crystal  space group  system  method  remark  result
OH-terminated amorphous SiO2 (4.1 OH nm⁻²)  -  reaction [C6H5O3P]H* + MoCl5 → [C6H5O3P]MoCl4* + HCl at a full inhibitor layer of phenylphosphonic acid (bound by PhPO3H2 + OH* → PC6H6O3* + H2O; 3.4 per nm²), less one molecule per cell,, 1.45 nm² surface unit cell, gas-phase pressure of 10 Pa  transition-state theory on rev-vdW-DF2//r2SCAN+rVV10  not checked against measurements; a chelated product may be lower; from a constrained structure, not a true saddle; one patch of a glass that a learned potential made; the products lie above the transition state; the slab has a lower form; with estimated vibrations  log10 of the net turnover frequency in s⁻¹ at 250 °C, neglecting competing reactions -3.3; log10 of the net turnover frequency in s⁻¹ at 400 °C, neglecting competing reactions -0.9; log10 of the net turnover frequency in s⁻¹ at 550 °C, neglecting competing reactions -0.3
gas-phase reaction Sn(iPr)(NMe2)3 + H2O → Sn(iPr)(NMe2)2(OH) + HNMe2  -  -  ωB97M-V//PBE0-D3(BJ)  not checked against measurements; the reactants first form a complex; the barrier from the reactants' complex may be much higher  Δ‡H (one step, 298 K, from separated reactants) -0.7 kJ mol⁻¹; activation Gibbs energy ΔG‡ at 298 K and 1 bar for a single step, with separated reactants as the zero of energy 48 kJ mol⁻¹; activation Gibbs energy ΔG‡ at 500 K and 1 bar for a single step, with separated reactants as the zero of energy 79 kJ mol⁻¹; activation Gibbs energy ΔG‡ at 700 K and 1 bar for a single step, with separated reactants as the zero of energy 109 kJ mol⁻¹
InGaZnO4 (amorphous, low density, 5.24 g/cm³)  -  Zn atom (bonded to 4 O; to 5 O without the defect; 3.73 Å from the defect) at an O vacancy holding two H (charge +2; as one H on metal and a hydroxyl; the missing O was bonded to 2 In and 1 Ga; nearest metals Ga at 1.8 Å, In at 2.3 Å, In at 2.4 Å, Ga at 3.2 Å and In at 3.4 Å)  DFT-r2SCAN  not checked against measurements; a learned potential made the glass; without the cell's charged background, about 0.2 eV higher per unit of positive charge; with the core hole its sign may differ  initial-state chemical shift of the Zn 1s binding energy from its mean in the defect-free film -0.41 eV; initial-state Zn 1s core-level shift (CLS) from the same atom's binding energy in the pristine structure 0.19 eV
AbA CaC AcA-stacked MoS2/MoS2/WS2 heterotrilayer (bottom layer first)  -  bottom-up stacking notation, uppercase anions, strained into a commensurate 1×1 cell  HSE06 on r2SCAN+rVV10 geometries  not checked against measurements  contribution of layer 2 from the bottom to the conduction band minimum 100 %; contribution of layer 3 from the bottom to the conduction band minimum 0.00 %
Pt  Fm-3m  free-standing [110] nanowire (d = 1.72 nm), 43 atoms per unit cell  PBEsol + non-self-consistent spin-orbit coupling  -  Fermi-level DOS per atom 1.84 states/(eV atom)
monoclinic HfO2  P21/c  Ru on Hf's site  DFT-HSE06  less sure for a partly filled d or f shell; the host's gap may be too narrow  (2+/+) double donor level above the valence band 0.48 eV; (2+/+) double donor level below the conduction band 5.20 eV; (+/0) donor level above the valence band 1.77 eV; donor ionization energy (+/0) 3.91 eV; acceptor ionization energy (0/-) 2.72 eV; (0/-) acceptor level below the conduction band 2.96 eV
single Ni atom inserted into an organosilicate glass network (SiCOH) with a 2:3 ratio of methyl groups to Si atoms  -  charge q = 0, average of all cells  DD-PBE0 on r2SCAN geometries  not checked against measurements; the glass is a bond-switching model; a saddle is unconfirmed; an electronic state is unsure  barrier for 10 Å migration out of its deepest site 1.34 eV
amorphous In-Zn oxide (In:Zn = 1:1)  -  O atom (bonded to 2 In and 2 Zn; 3.10 Å from the defect) at interstitial H (charge -1; as H on metal; nearest metals Zn at 1.7 Å, In at 1.8 Å, Zn at 2.5 Å, In at 2.8 Å and Zn at 3.3 Å)  DFT-r2SCAN  not checked against measurements; a learned potential made the glass; usually not the lowest form at this charge; without the cell's charged background, about 0.2 eV higher per unit of positive charge; with the core hole its sign may differ  initial-state chemical shift of the O 1s binding energy from its mean in the defect-free film 0.26 eV; initial-state O 1s core-level shift (CLS) from the same atom's binding energy in the pristine structure 0.07 eV
(0001) surface of titanium carrying 0.8 F per nm² on the terrace  -  etch step *TiF2 + *F → TiF3(g) (the Ti is an adatom, and takes F from the terrace), lateral cell area of 1.19 nm²  r2SCAN+rVV10  not checked against measurements; r2SCAN+rVV10's magnetism here may be an artefact; the open-shell product is less sure  overall activation barrier including product desorption (maximum energy increase from any state to a subsequent one) 4.21 eV
AlN  -  Ni_i defect  r2SCAN with HSE06 band edges  a lower state may be missing; a charge may not be stable; a further charge may be stable  lowest stable charge state q -2 e
GaN  -  Fe_Ga–H_i center, charge +1, spin 5/2, about C3v symmetry, nucleus: Ga with 4 N at 1.94 to 1.95 Å, 3.32 Å from the atom with the most spin, mean of 6 alike  r2SCAN on HSE06 geometries  the isotropic part lacks core polarization; in a test radical the isotropic part was over 25% off the all-electron value  gallium-69 contact hyperfine constant 10.1 MHz; b(⁶⁹Ga) (axial hf term, A∥ = a + 2b) 1.38 MHz
amorphous Ga-Zn oxide (Ga:Zn = 1:1)  -  Ga atom (neighbours O at 1.81, 1.84, 1.84 and 1.85 Å; nearest metal Ga at 2.97 Å; 3.82 Å from the defect) at an O vacancy (charge +1; the missing O was bonded to 2 Ga and 1 Zn; nearest metals Ga at 1.8 Å, Ga at 1.9 Å, Zn at 2.6 Å, Ga at 3.5 Å and Ga at 3.8 Å)  LAK on r2SCAN geometries  not checked against measurements; a learned potential made the glass; the isotropic part lacks core polarization; this form is never the stable one in HSE06  A_iso(⁶⁹Ga) -19.2 MHz; ⁶⁹Ga hyperfine tensor eigenvalue closest to zero -18.6 MHz; principal value of A(⁶⁹Ga) with the second-largest magnitude -19.2 MHz; principal ⁶⁹Ga HFCC (largest in magnitude) -19.7 MHz
CuAl  C2/m  Cu on Al's site paired with one Al vacancy, cell with β = 125°  PBEsol + transition-state theory with r2SCAN vibrations  the same calculation in r2SCAN missed its lab check on diffusion in compounds; its lowest form is Cu vacancy plus 2 × Cu on Al's site; a lower path may exist; the path runs obliquely to this direction  log10 D_d ∥ c (defect diffusivity in cm²/s, T = 300 °C) -15.4
the gas-phase dissociative ionization e⁻ + GeHFCl2 → GeHCl2 + F⁺ + 2 e⁻  -  -  r2SCAN-D4//ωB97X-D3(BJ)  not checked against measurements  minimum energy thermochemically required for the reaction at 0 K 22.71 eV
carbon-bridged OSG (SiCOH) with bridging CH2:O = 1:3 (model Si32C16O48H32)  -  reaction Si-C + NH3 → Si-NH2 + H-C of one molecule with one Si-C bond, at one 1.84 Å bond picked for a low product, with the attacked Si bonded to 3 O and 1 C, and the leaving C to 2 H and 2 Si at angles of 106°, 111° and 117° to the bond, with the molecule beside it, before it reacts  r2SCAN+rVV10  the glass is a bond-switching model  Bader charge on Si at the site of attack 3.15 e; Bader charge on the leaving C atom -1.43 e; Bader charge of the molecule-derived N -1.19 e; q_Bader(transferred H) 0.40 e
H interstitial in an amorphous In-Ga mixed oxide (In:Ga = 1:5 by moles of metal)  -  averaged over samples, E_F at the CBM, relative to ½H2  HISS  a learned potential made the glass; not checked against measurements  defect formation energy at the lowest-energy site, q = +1 -0.27 eV; lowest formation energy over sites at charge -1, considering only hydride configurations at -1 0.02 eV
amorphous Al2O3 with 7.2 OH per nm²  -  surface O atom (bonded to 2 Al, and to Ti of the adsorbate; accepting an H bond from O; 2.4 Å below the adsorbate-free surface's top heavy atom) beside intact adsorbed TiCl4, coverage 0.90 per nm²  r2SCAN ΔSCF on r2SCAN+rVV10 geometries  its lab check passed, but had no case like this; one small patch, and a learned potential made the glass; the surface is metastable, as it has a lower form  O 1s core ionization energy (relative to the vacuum level of the surface with no adsorbate, calibrated using one experimental peak) 536.09 eV; O 1s chemical shift referenced to the substrate's own O 1s line 0.06 eV; initial-state contribution to the substrate-referenced oxygen 1s binding-energy shift 0.37 eV; final-state component of the O 1s CLS (referenced to the substrate line) -0.31 eV
*HCHO → *HCO + *H on CoSi2(111) (Si-terminated)  -  -  harmonic transition-state theory on rev-vdW-DF2  this method missed its lab check on barriers  log10 k_fwd (s⁻¹) at 200 °C 7.3; log10 k_fwd (s⁻¹) at 300 °C 8.4; log10 k_fwd (s⁻¹) at 400 °C 9.1; log10 of the reverse rate coefficient in s⁻¹ per surface site at 300 °C, for unit coverages of the reacting species 6.7; common logarithm of the reaction probability per molecule striking the surface from the gas at 300 °C -0.1
pristine Mo(110)  -  ordered monolayer of the phosphonic acid C4H11O3P (R-PO(OH)2 → RPO3H* + ½ H2, R = butyl)  BEEF-vdW on rev-vdW-DF2 geometries  this kind of calculation missed its lab check  molecular areal density of lowest energy per molecule (candidates 3.58, 4.09 and 4.77) 3.58 molecules/nm²
polar o-phase (Pca21) ZrO2 (111) layer between two grounded W (111) contacts  -  6-cation-layer film, bcc-W strained to the film lattice, abrupt monodomain model, polarization referenced to the cubic fluorite phase  r2SCAN+rVV10  not checked against measurements  average out-of-plane polar cation–anion displacement in the bulk 0.17 Å
H-transfer step from adsorbed SiH(CH3)3 to the Ir(111) surface, SiH(CH3)3* → Si(CH3)3* + H*  -  -  optB88-vdW//rev-vdW-DF2  not checked against measurements  reaction energy with each species adsorbed separately -1.39 eV
hafnon (HfSiO4)  -  Si_Hf–H_i center, charge -1, C1 symmetry, local vibrational mode: the 2nd highest of 4, a bend or wag of H across its bond to Si, in a phonon gap  DFT-r2SCAN  its lab check passed, but had no case like this  harmonic vibrational wavenumber 850 cm⁻¹; harmonic LVM frequency ω with ³⁰Si instead of ²⁸Si as the defect Si atom 849 cm⁻¹; harmonic vibrational frequency with ¹⁸O substituted for ¹⁶O at an O site 1.67 Å from the defect Si atom 844 cm⁻¹
amorphous In-Ga-Zn oxide (In:Ga:Zn = 3:1:1)  -  O atom (bonded to 1 In, 1 Ga and 1 Zn; 2.91 Å from the defect) at interstitial H (charge -1; as H on metal; nearest metals In at 1.8 Å, In at 2.2 Å, Ga at 2.9 Å, In at 3.0 Å and Zn at 3.7 Å)  DFT-r2SCAN  not checked against measurements; a learned potential made the glass; usually not the lowest form at this charge; includes a lasting rearrangement of the glass; without the cell's charged background, about 0.2 eV higher per unit of positive charge; with the core hole its sign may differ  initial-state chemical shift of the O 1s binding energy from its mean in the defect-free film -0.41 eV; initial-state O 1s core-level shift (CLS) from the same atom's binding energy in the pristine structure -0.09 eV
gaseous BH3(PMe3)  -  name: trihydrido(trimethylphosphine)boron  binary-encounter-Bethe (BEB) theory on Hartree-Fock orbitals with an ωB97M-V threshold  not checked against measurements  total electron impact ionisation cross-section at 70 eV 15.0 Å²; total electron impact ionisation cross-section at 100 eV 14.4 Å²; total electron impact ionisation cross-section at 200 eV 11.1 Å²; total electron impact ionisation cross-section at 500 eV 6.39 Å²; total electron impact ionisation cross-section at 1000 eV 3.84 Å²